DFT results

Formula, Space group, Method, Result
O8W3, Pbam, r2SCAN+U, volume 12.7 Å³/atom
Cl6KLiPt, P312, r2SCAN+rVV10, nearest neighbours (Pt–Cl) 2.33 Å; nearest neighbours (Li–Cl) 2.51 Å; nearest neighbours (K–Cl) 3.08 Å
MgNiSi, Pnma, DFT (r2SCAN), shear modulus 61.0 GPa; Young's modulus 156 GPa; Poisson ratio 0.28; density 4.37 g/cm³; hydrostatic bulk modulus 117 GPa; universal anisotropy index 0.27
Pd4TaV, Pmmm, DFT (r2SCAN), quadrupole coupling size (V) 2.76 MHz; highest NQR line (V) 0.558 MHz